InAgGeSe<sub>4</sub> (I-4, tetragonal) by at 0 K, r²SCAN+rVV10 → largest clamped Pockels coefficient r 6.61 pm/V, largest clamped n³r 125.7 pm/V, clamped n³r over the permittivity along the field in the best direction 12.54 pm/V
TlKO (R3m, rhombohedral) by r2SCAN → electronic permittivity 5.13
Au<sub>2</sub>Sr (Imma, orthorhombic) by r²SCAN+rVV10, for the best-conducting or the mean polarisation → energy of the lowest plasmon for the best-conducting or the mean polarisation 7.43 eV
W<sub>2</sub>O<sub>3</sub>N<sub>2</sub> (Pmmn, orthorhombic) by r2SCAN → density 7.87 g/cm³, cohesive energy 6.26 eV/atom
NiK<sub>2</sub>Se<sub>2</sub> (Immm, orthorhombic) by HSE06 → computed least direct gap 2.67 eV
Al<sub>6</sub>NaGe (Cmcm, orthorhombic) by r²SCAN+rVV10 → volume 17.7 Å³/atom
TeOBr2 (C2/m) by r²SCAN+rVV10 → magnetic moment 0.00 μB/atom
YP<sub>2</sub>O<sub>6</sub>F (I2<sub>1</sub>2<sub>1</sub>2<sub>1</sub>, orthorhombic) by r2SCAN → electronic permittivity 2.54, lowest optical vibration at Γ 36 cm⁻¹, highest vibration at Γ, with the longitudinal shift 1365 cm⁻¹